DFT results

crystal  symmetry  case  method  remark  result  experiment
CsGe2I6  Fm-3m  -  r2SCAN  -  mass density 4.39 g/cc; ΔE vs. competing phases 148 meV atom⁻¹; cohesive energy per atom 2.30 eV/atom; total density of states (TDOS) at E_F 0.63 per eV per atom  -
BaSiO2(CN2)  Cm  -  PBE0  -  formation enthalpy -1.73 eV/atom  -
(010)-oriented Y3Ta3OsIr4PtSb6 surface  Pmm2  -  r2SCAN  may be polar  surface energy γ 1.30 J/m2  -
Mg2InSbTe2  P6_3mc  -  G0W0 from r2SCAN, with spin-orbit coupling where it matters, at 300 K  -  G0W0 hole density-of-states effective mass 0.53 m_e  -
LaTa7O19  P1  temperature: 300  Boltzmann equation in r2SCAN  -  orientation-averaged phonon thermal conductivity at room temperature from r²SCAN Boltzmann transport calculations 4.56 W/m-K; lowest directional κ_L at room temperature (r2SCAN) 1.96 W/m-K; r2SCAN anisotropy ratio (max/min) of the lattice thermal conductivity κ_L at room temperature 4.6; mean relative phonon linewidth at room temperature (r2SCAN) 2.8 %; off-diagonal fraction κ_OD/κ_L at room temperature (BTE, r2SCAN) 16.01 %  -
CaNd3Sc4Te8  P63mc  (10-11) surface  r2SCAN  -  surface energy γ 0.68 J/m2  -
MnGe3O8  Cmmm  temperature: 300, mass of: Mn, mass: 28.0  Boltzmann equation in r2SCAN, with Mn's mass set to 28  without scattering by spins  average lattice thermal conductivity at room temperature (BTE, r2SCAN) with the atomic mass of one element changed 36.30 W/m-K; lattice thermal conductivity along the most conductive direction at room temperature (BTE, r2SCAN, atomic mass of one element changed) 44.13 W/m-K; lowest directional κ_L at room temperature (r2SCAN, phonon BTE, mass of one element altered) 30.74 W/m-K; lattice thermal conductivity anisotropy κ_max/κ_min at room temperature with one element's mass changed (BTE, r2SCAN) 1.44; direction-averaged κ_L at room temperature without isotope scattering (r2SCAN phonon BTE, modified atomic mass for one element) 37.94 W/m-K; a-axis lattice thermal conductivity κ_lat at room temperature with mass substitution on one element (r2SCAN, phonon BTE) 34.02 W/m-K  -
tungsten iridium boride (WIrB4)  Pmma  -  r2SCAN  -  bulk modulus B_0 317 GPa  -
Cu2O(SeO3)  P2_13  -  r2SCAN+U  -  mass density 5.03 g/cc; ΔE vs. competing phases 2 meV atom⁻¹  -
delafossite YCuO2  R-3m  -  r2SCAN+U  -  mass density 4.99 g/cc; ΔE vs. competing phases 16 meV atom⁻¹  -
In4GeS8  F-43m  -  r2SCAN+rVV10  -  bulk modulus B_0 56 GPa  -
spinel MgRh2O4  Fd-3m  -  r2SCAN  -  mean linear thermal expansion coefficient at room temperature within the full quasi-harmonic approximation (r2SCAN) 4.6 10⁻⁶/K; percentage of the positive CTE contribution offset by negative-Grüneisen modes at room temperature (r2SCAN) 7 %; lattice heat conductivity over linear thermal expansivity (λ_lat/α) at room temperature with the r2SCAN functional 12.34 MW/m  -
Cd2GeTe4  I-4  -  r2SCAN+rVV10  -  magnetization M 0.00 μB/atom  -
AlV3O6F2  Pmma  temperature: 300  HSE06  -  Γ_4ph/Γ_total of heat-carrying modes (300 K, BTE, HSE06) 4.2 %; phonon mean free path at 50% cumulative lattice thermal conductivity at room temperature (BTE, HSE06) 28.5 nm  -
NbRe5Te8  P1  -  r2SCAN+rVV10  -  formation enthalpy -0.21 eV/atom  -
Ca4CoHf6Ti5O27F  P1  -  r2SCAN+rVV10  -  magnetization M 0.00 μB/atom  -
FeB2P3O12  C2  -  r2SCAN+U  -  bulk modulus B_0 70 GPa  -
Li2Ca4SbAsO2  P4/mmm  -  G0W0 with spin-orbit coupling  -  calculated bandgap 1.73 eV  -
Ba2Pb  Fm-3m  -  HSE06  -  calculated bandgap 0.36 eV  -
potassium thallium indium sulfide (KTl6In7S14)  R-3  -  r2SCAN  -  volume per atom 24.2 Å^3/atom  -
Hf2B2N  R-3m  -  r2SCAN, harmonic  -  minimum optical phonon frequency at q = 0 (r2SCAN, imaginary given as negative) 135 1/cm; ω_max(Γ) (r2SCAN, no LO-TO splitting) 803 1/cm; minimum r2SCAN phonon frequency at cell-doubling zone-boundary points (negative if imaginary) 86 1/cm; largest imaginary phonon frequency (r2SCAN, given as negative, 0 if none) 0 1/cm; upper limit of the r2SCAN phonon spectrum 803 1/cm; r²SCAN mean phonon frequency 413 1/cm  -
tin tantalum oxide (SnTa2O6)  C2/c  temperature: 300  r2SCAN  -  r2SCAN Boltzmann-transport lattice thermal conductivity κ_l along the best-conducting direction at room temperature 4.25 W/m-K; average lattice thermal conductivity κ_L at room temperature without isotope scattering (Boltzmann transport equation, r2SCAN) 3.21 W/m-K; 4-phonon to total scattering rate ratio for heat-carrying modes (phonon BTE, r2SCAN, 300 K) 17.1 %; κ-weighted median phonon MFP (r2SCAN, BTE, 300 K) 13.0 nm; lattice thermal conductivity along the a axis at room temperature from the Boltzmann transport equation with r2SCAN 2.76 W/m-K; lattice contribution to the thermal conductivity along b at room temperature (Boltzmann transport, r2SCAN meta-GGA) 2.79 W/m-K  -
Fe2NiPt  P4/mmm  (111) surface  r2SCAN  -  surface energy γ 2.10 J/m2  -
Zr3TiSbTe3  P-6m2  -  r2SCAN  -  bulk modulus B_0 89 GPa  -
CsScSnS4  C2/m  -  HSEsol  -  volume per atom 28.0 Å^3/atom  -
triclinic CuWO4  P-1  -  Meep, on r2SCAN+U with the gap of HSE06  -  wire-grid polarisation extinction ratio for 193 nm light 34.5 dB; TM transmittance of the wire-grid polarizer at 193 nm 24 %  -
Ni5O4S  P6_3/mmc  -  r2SCAN  -  volume per atom 9.9 Å^3/atom  -
molybdenum aluminum germanide (Mo4Al3Ge5)  P3_212  -  r2SCAN, with independent particles  -  film k at 365 nm 2.41; film refractive index at 365 nm 3.84  -
Ti9Ge2N8  P-3m1  -  r2SCAN, from the optical spectrum  -  plasma frequency of the conduction electrons 3.48 eV  -
rhombohedral BiI3  R-3  -  r2SCAN+D4  -  low-frequency dielectric constant 12.5  static permittivity = 8.6 (rhombohedral, along c)
yttrium bismuth telluride (Y4BiTe4)  P-3m1  -  r2SCAN+rVV10  -  bulk modulus B_0 35 GPa  -
thallium silver sulfide (TlAgS)  Pnma  temperature: 300  Boltzmann equation in the hybrid HSE06  -  average phonon linewidth-to-frequency ratio at room temperature from the Boltzmann transport equation with HSE06 11.21 %  -